## K<sub>2</sub>Pd(SO<sub>4</sub>)<sub>2</sub> in No. 2
DFT (r2SCAN) results
mean force-constant self-term for K: 38 N/m
mean force-constant self-term for Pd: 339 N/m
mean force-constant self-term for S: 1195 N/m
mean force-constant self-term for O: 361 N/m

## RbFe<sub>3</sub>(SeO<sub>4</sub>)<sub>2</sub>(OH)<sub>6</sub> in No. 166
r2SCAN+U results
mean force-constant self-term for Rb: 60 N/m
mean force-constant self-term for Fe: 261 N/m
mean force-constant self-term for H: 266 N/m
mean force-constant self-term for Se: 927 N/m
mean force-constant self-term for O: 316 N/m

## Y2GeO4(CO3) in P-1
DFT (r2SCAN) results
mean force-constant self-term for Y: 218 N/m
mean force-constant self-term for Ge: 613 N/m
mean force-constant self-term for C: 877 N/m
mean force-constant self-term for O: 310 N/m

## alpha-Gd<sub>2</sub>NCl<sub>3</sub>
DFT (r2SCAN) results
mean force-constant self-term for Gd: 174 N/m
mean force-constant self-term for N: 193 N/m
mean force-constant self-term for Cl: 64 N/m

## scandium monotelluride in No. 194
DFT (r2SCAN) results
mean force-constant self-term for Sc: 79 N/m
mean force-constant self-term for Te: 118 N/m

## HoCo3B2 in P6/mmm, No. 191
DFT (r2SCAN) results
mean force-constant self-term for Ho: 151 N/m
mean force-constant self-term for Co: 225 N/m
mean force-constant self-term for B: 172 N/m

## Na<sub>6</sub>Mg<sub>2</sub>(CO<sub>3</sub>)<sub>4</sub>(SO<sub>4</sub>) in No. 203
DFT (r2SCAN) results
mean force-constant self-term for Na: 53 N/m
mean force-constant self-term for Mg: 165 N/m
mean force-constant self-term for C: 918 N/m
mean force-constant self-term for S: 1242 N/m
mean force-constant self-term for O: 388 N/m

## Cs<sub>3</sub>Ti<sub>2</sub>Br<sub>9</sub> in No. 36
r2SCAN+U+rVV10 results
mean force-constant self-term for Cs: 23 N/m
mean force-constant self-term for Ti: 145 N/m
mean force-constant self-term for Br: 59 N/m